HSE06 (partly with r2SCAN force constants) + T-matrix and Boltzmann transport gives a Ti atom occupying a C lattice site in β-SiC (charge +1, 1 unpaired electron, Ti relaxed off the site, like an interstitial beside a vacancy, no free-carrier scattering, 1e20 defects/cm³) (remark: the same calculation in r2SCAN missed its lab check on dopants that give free carriers; the defect's scattering is probably a little low; leaves out scattering by the defect's spin or reorientation; may not be converged in the phonon mesh; from a small supercell, whose images affect the defect strongly) a κ_lat(200 K) of 275 W m-1 K-1, a κ_lat(400 K) of 151 W m-1 K-1 and a κ_lat(600 K) of 110 W m-1 K-1.